Computed values

| formula | space group | functional | modulus of elasticity in shear [GPa] | elastic modulus [GPa] | transverse contraction ratio | ρ [g cm⁻³] | modulus of hydrostatic compression [GPa] | elastic anisotropy index Aᵁ |
|---|---|---|---|---|---|---|---|---|
| MnCuLaSe₃ | P2₁/m | r2SCAN | 29.3 | 75.4 | 0.29 | 6.01 | 56.8 | 0.45 |